First-principles data

Formula & Space group & System & Theory & Remark & Result \\
\hline
Al1 Cu3 & Pmmn, orthorhombic & stoichiometric crystal, with the a axis shorter than b & RPBE + transition-state theory with r2SCAN vibrations & the same calculation in r2SCAN missed its lab check on diffusion in compounds; leaves out a mechanism that could be faster; a lower path may exist & activation energy for net-transport (not tracer) diffusion of Cu along the b axis at 300 °C 1.58 eV; log10 D_Cu (cm²/s) at 100 °C, ∥ b, net transport, not tracer -22.7; log10 D_Cu (cm²/s) at 300 °C, ∥ b, net transport, not tracer -15.2; log10 D_Cu (cm²/s) at 400 °C, ∥ b, net transport, not tracer -13.2 \\
Al3 Cu2 & P$\bar{3}$m1, trigonal & 0.2 at.% excess Al & PBEsol + transition-state theory with r2SCAN vibrations & the same calculation in r2SCAN missed its lab check on diffusion in compounds; a lower path may exist & E$_{a}$(Cu, ∥ c, 300 °C) for net transport, non-tracer 1.38 eV; log₁₀ of the c-axis Cu diffusivity for net mass transport (not the tracer diffusivity) in cm²/s at 100 °C -20.2; log₁₀ of the c-axis Cu diffusivity for net mass transport (not the tracer diffusivity) in cm²/s at 300 °C -13.8; log₁₀ of the c-axis Cu diffusivity for net mass transport (not the tracer diffusivity) in cm²/s at 400 °C -12.0 \\
copper dialuminide (CuAl$_{2}$) & I4/mcm, tetragonal & stoichiometric crystal & r2SCAN + transition-state theory with r2SCAN vibrations & this method missed its lab check on diffusion in compounds; a lower path may exist & E$_{a}$(Cu, ∥ c, 300 °C) for net transport, non-tracer 1.72 eV; log₁₀ of the c-axis Cu diffusivity for net mass transport (not the tracer diffusivity) in cm²/s at 100 °C -23.5; log₁₀ of the c-axis Cu diffusivity for net mass transport (not the tracer diffusivity) in cm²/s at 300 °C -15.4; log₁₀ of the c-axis Cu diffusivity for net mass transport (not the tracer diffusivity) in cm²/s at 400 °C -13.2; pre-exponential factor of the net-transport (non-tracer) diffusion coefficient of Cu along the c axis 0.5 cm²/s; activation volume for net-transport (non-tracer) diffusion of Cu along the c axis 0.43 atomic volumes \\